DFT results

When TaIrNi (space group Imm2) is calculated with SevenNet-0 (machine-learned potential) (remark: doubtful: it relaxed to a cell whose proportions differ from the given one's by over 8%), the lowest ω_opt(Γ) (< 0 if imaginary) is 100.3 cm^-1.
When PtSnO4 (space group No. 109) is calculated with DSH, the calculated direct gap Eg,dir is 3.509 eV.
We ran evGW0@r²SCAN on CdPbAg2Cl6 (space group No. 146) and found that its calculated direct gap Eg,dir is 4.957 eV.
We ran rVV10 on PbCu2Cl6 (space group No. 146) and found that its elastic stiffness c33 is 23.33 GPa, its elastic stiffness c44 is 4.68 GPa and its ν_VRH is 0.365.
When AlYN2 (space group No. 156) (biaxially strained by -1% in the (10-10) plane) is calculated with DD-RSH-CAM, the calculated direct gap Eg,dir is 3.844 eV.
We ran optPBE-vdW on ordered LiHgTe0.5Se0.5 (space group No. 12) and found that its formation energy per atom is -0.58 eV/atom.
We ran HSE06 on ordered In0.5Ga0.5Sb (space group No. 8) and found that its V/N is 31.9 Å³/atom.
We ran PBEsol on MgCd3Te4 (space group P-43m) and found that its V/N is 34.0 Å³/atom.
When CrNi5 (space group P4/mmm) is calculated with PBEsol+DMFT, the highest long-lived on-site d-electron moment in the paramagnetic (PM) phase is 0.491 μ_B, the largest instantaneous d-shell magnetic moment is 2.118 μ_B and the quasiparticle mass renormalisation is 1.960.
When NiMn3Lu2Si4 (space group No. 21) is calculated with r2SCAN (remark: doubtful), the lowest ω_opt(Γ) (< 0 if imaginary) is 93.32 cm^-1.
We ran MACE-MPA-0 (machine-learned potential) on In2Zn2HgO6 (space group No. 160) and found that its formation energy per atom is -1.35 eV/atom.
We ran rev-vdW-DF2 on 2H-WSe2 (space group P63/mmc) (at 0.5 GPa) and found that its calculated direct gap Eg,dir is 1.527 eV. In experiments on WSe2 (2H, P63/mmc) at ambient pressure, the smallest direct gap is 1.73 eV.